DFT results

We ran RPBE//r2SCAN+rVV10 on the reaction NH2N(CH3)2(g) → NH2* + N(CH3)2* (dissociative adsorption; NH2 goes to the In atom and N(CH3)2 to the N atom) at two bonded surface atoms (bare In and bare N) on adsorbate-free InN(10-10) (1.61 nm² surface cell) (remark: not checked against measurements; a carrier lies partly on the slab's underside) and found that its adsorption energy before reaction (negative if bound) is -0.89 eV and its reaction energy (from the separated reactants to the product) is -1.04 eV.

We ran rev-vdW-DF2//r2SCAN+rVV10 on the etch step (*CH2)SiF3 + HF(g) → *CH3 + SiF4(g) (HF breaking the last Si-C back bond) on α-cristobalite SiO2(101) with 4.9 single silanols per nm² (1.63 nm² cell) (remark: not checked against measurements) and found that its adsorption energy before reaction (negative if bound) is -0.57 eV, its reaction energy (from the separated reactants to the separated products) is -1.00 eV, its reaction energy (from the separated reactants to the adsorbed products, before desorption) is -1.15 eV and its desorption energy of the gaseous product is 0.15 eV.

When the reaction Si2H6(g) + Cl* → SiH3* + SiH3Cl(g) (exchange with a surface group; the two bonds swap partners) at a surface Sn atom next to Ge on Ge(001)-(2×1):Cl (2.56 nm² surface cell) is calculated with RPBE//r2SCAN+rVV10 (remark: not checked against measurements), the adsorption energy before reaction (negative if bound) is 0.60 eV, the reaction energy (from the separated reactants to the separated products) is -0.52 eV, the reaction energy (from the separated reactants to the adsorbed products, before desorption) is 0.40 eV and the desorption energy of the gaseous product is -0.92 eV.

We ran r2SCAN+rVV10 on the reaction Ge2H6(g) → GeH3* + GeH3* (dissociative adsorption) at two neighbouring atoms of a step's edge (bare Si and bare Si) on otherwise H-covered Si(001)-2×1 with unrebonded SB steps (4.73 nm² cell) (remark: not checked against measurements) and found that its adsorption energy before reaction (negative if bound) is -0.39 eV and its reaction energy (from the separated reactants to the product) is -2.43 eV.

When the etch step *TiF + HF(g) → *TiF-F + H (on 1 O) (HF splitting its H-F bond) on fluorinated anatase TiO2(001), with 4.7 terminal F per nm² (1.28 nm² cell) is calculated with RPBE//r2SCAN+rVV10 (remark: not checked against measurements), the adsorption energy before reaction (negative if bound) is 0.20 eV and the reaction energy (from the separated reactants to the product) is -0.31 eV.

When the reaction O-H* + Al(OMe)3 → O-Al(OMe)2* + MeOH (first ligand exchange) on hydroxylated α-Al2O3(0001), with 15.3 bridging OH per nm² (1.37 nm² cell) is calculated with RPBE//r2SCAN+rVV10 (remark: not checked against measurements), the adsorption energy before reaction (negative if bound) is -1.08 eV, the reaction energy (from the separated reactants to the separated products) is -0.46 eV, the reaction energy (from the separated reactants to the separated products, at the best site found) is -0.90 eV, the reaction energy (from the separated reactants to the adsorbed products, before desorption) is -0.95 eV and the desorption energy of the gaseous product is 0.49 eV.

When the etch step (*N)2SiF2 + HCl(g) → (*N)SiClF2 + *NH (HCl breaking the Si-N back bond; once the site has reacted with 1 HF; the site also has a dative bond to *NH2) on NH2/NH-terminated β-Si3N4(0001) (6.0 and 6.0 nm⁻², respectively) (1.50 nm² surface cell) is calculated with RPBE//r2SCAN+rVV10 (remark: not checked against measurements; a proton is already shared or passed in the adsorbed state), the adsorption energy before reaction (negative if bound) is -0.55 eV.

When the ligand transfer F* + SiBr(CH3)3 → Br* + SiF(CH3)3, which hands Br to a top Ga atom (originally bonded to 3 F and 2 O) on fluorinated β-Ga2O3(010), with 11.6 F per nm² (1.37 nm² cell) is calculated with r2SCAN+rVV10 (remark: not checked against measurements; the surface is metastable, as it has a lower form), the adsorption energy before reaction (negative if bound) is -1.09 eV, the reaction energy (from the separated reactants to the adsorbed products, before desorption) is -1.47 eV and the reaction energy (from the separated reactants to the separated products, in the surface's lowest form found) is -1.01 eV.

We ran rev-vdW-DF2//r2SCAN+rVV10 on the ligand transfer F* + Si(CH3)3(NMe2) → NMe2* + SiF(CH3)3, which hands NMe2 to a top Hf atom (originally bonded to 6 F) on amorphous HfF4 (1.39 nm² surface cell) (remark: not checked against measurements; one site of one small amorphous model) and found that its adsorption energy before reaction (negative if bound) is -1.38 eV, its reaction energy (from the separated reactants to the separated products) is -0.19 eV, its reaction energy (from the separated reactants to the adsorbed products, before desorption) is -0.79 eV and its desorption energy of the gaseous product is 0.60 eV.

We ran r2SCAN+rVV10 on the etch step Br2(g) → Br (on 1 As) + Br (on 1 In) (Br2 breaking its Br-Br bond) on clean InAs(110) surface (1.57 nm² surface cell) (remark: not checked against measurements) and found that its adsorption energy before reaction (negative if bound) is -0.87 eV and its reaction energy (from the separated reactants to the product) is -2.46 eV.

We ran rev-vdW-DF2//r2SCAN+rVV10 on the etch step (*Ge)2(*GeH)Ge(OH) + H2O(g) → (*Ge)2Ge(OH)2 + *GeH2 (H2O breaking the Ge-Ge dimer bond) on dimerized Ge(100)-(2×1) with one OH at the same end of every dimer in the row and one H at the opposite end (Ge centre, initial d(Ge–O) = 1.80 Å, d(Ge–Ge) = 2.44, 2.45, 2.51 Å, breaking the bond initially 2.51 Å long, 1.28 nm² cell) (remark: not checked against measurements) and found that its adsorption energy before reaction (negative if bound) is -0.67 eV and its reaction energy (from the separated reactants to the product) is -0.14 eV.

When the reaction O-H* + Sn(OMe)4 → O-Sn(OMe)3* + MeOH (first ligand exchange) on InGaZnO4 (amorphous, OH coverage 6.9 nm⁻²) (1.16 nm² supercell) is calculated with rev-vdW-DF2//r2SCAN+rVV10 (remark: not checked against measurements; one patch of a glass that a learned potential made), the adsorption energy before reaction (negative if bound) is -2.59 eV, the reaction energy (from the separated reactants to the separated products) is -1.54 eV, the reaction energy (from the separated reactants to the separated products, at the best site found) is -1.77 eV, the reaction energy (from the separated reactants to the adsorbed products, before desorption) is -2.38 eV and the desorption energy of the gaseous product is 0.84 eV.

When the reaction H2O(g) → OH* + H* (dissociative adsorption; OH goes to the Ga atom and H to the As atom) at a threefold atom at the trench's edge and the dimer atom that it bears (bare Ga and bare As) on adsorbate-free GaAs(001)-β2(2×4) (2.55 nm² surface cell) is calculated with ωB97M-V//r2SCAN+rVV10 (remark: not checked against measurements), the adsorption energy before reaction (negative if bound) is -0.87 eV and the reaction energy (from the separated reactants to the product) is -0.65 eV.

When the ligand transfer F* + B(CH3)3 → CH3* + BF(CH3)2, which hands CH3 to a top Zr atom (originally bonded to 6 F) on β-ZrF4(-111) (1.80 nm² cell) is calculated with ωB97M-V//r2SCAN+rVV10 (remark: not checked against measurements), the adsorption energy before reaction (negative if bound) is -0.36 eV, the reaction energy (from the separated reactants to the separated products) is 0.84 eV, the reaction energy (from the separated reactants to the adsorbed products, before desorption) is 0.35 eV and the desorption energy of the gaseous product is 0.49 eV.

When the ligand transfer O* + CCl4 → O-CCl3* + Cl*, which hands Cl to a top W atom (originally bonded to 5 O) on clean (001) facet of m-WO3 (1.08 nm² surface cell) is calculated with r2SCAN+rVV10 (remark: not checked against measurements), the adsorption energy before reaction (negative if bound) is -0.57 eV, the reaction energy (from the separated reactants to the product) is -0.90 eV and the reaction energy (from the separated reactants to the product, at the best site found) is -1.08 eV.

We ran r2SCAN+rVV10 on the reaction O-AlMe2* + H2O → O-AlMe(OH)* + CH4 (co-reactant's ligand exchange; following O-H* + AlMe3 → O-AlMe2* + CH4; the grafted Al is bonded to one O and one OH of the surface) on hydroxylated monoclinic HfO2 (-111) with terminal and bridging OH densities of 2.3 and 2.3 nm⁻² respectively (1.31 nm² supercell) (remark: not checked against measurements) and found that its adsorption energy before reaction (negative if bound) is -1.44 eV, its reaction energy (from the separated reactants to the separated products) is -2.34 eV, its reaction energy (from the separated reactants to the adsorbed products, before desorption) is -2.64 eV and its desorption energy of the gaseous product is 0.29 eV.

We ran RPBE//r2SCAN+rVV10 on the etch step (*Ge)2(*SiH)Ge• + SF6(g) → (*Ge)2(*SiH)GeF + SF5(g) (the dangling bond taking F from SF6) on Si0.5Ge0.5(100)(2×1) with two H per dimer (one on each atom) (1.22 nm² surface cell) (remark: not checked against measurements; one random arrangement of the alloy) and found that its adsorption energy before reaction (negative if bound) is 0.16 eV, its reaction energy (from the separated reactants to the separated products) is -0.86 eV, its reaction energy (from the separated reactants to the adsorbed products, before desorption) is -0.72 eV and its desorption energy of the gaseous product is -0.14 eV.

When the reaction GaMe3 → GaMe2* + Me* (dissociative adsorption) on bare monoclinic ZrO2(-111) (1.33 nm² cell) is calculated with r2SCAN+rVV10 (remark: not checked against measurements), the adsorption energy before reaction (negative if bound) is -1.57 eV and the reaction energy (from the separated reactants to the product) is -1.14 eV.

We ran ωB97M-V//r2SCAN+rVV10 on the reaction H2(g) + C2H5* → H* + C2H6(g) (exchange with a surface group; the molecule's H atom bonds to the surface group's C atom, and the rest of the molecule stays on the surface) at a surface Ga atom on GaN (11-20) surface, otherwise clean (H on an adjacent N, 1.14 nm² surface cell) (remark: not checked against measurements) and found that its adsorption energy before reaction (negative if bound) is -0.20 eV, its reaction energy (from the separated reactants to the separated products) is 0.32 eV, its reaction energy (from the separated reactants to the separated products, at the best site found) is -0.28 eV, its reaction energy (from the separated reactants to the adsorbed products, before desorption) is -0.14 eV and its desorption energy of the gaseous product is 0.47 eV.